Simulation summary

Y3IrNi2 (P4/mmm) | MACE-MPA-0 (machine-learned potential) | incompressibility: 92 GPa